r²SCAN run on C3 Ta1 Zr2 in I4/mmm, S at infinite dilution finished: heat of solution of S on C's site = -1.24 eV, heat of solution of S on C's site at saturation = 1.89 eV, change of volume by one atom of S on C's site = 10.5 Å³
r²SCAN run on Zr5NbC5 in C2/m, dilute S solute finished: heat of solution of S on C's site = -2.47 eV, heat of solution of S on C's site at saturation = 1.10 eV, change of volume by one atom of S on C's site = 11.2 Å³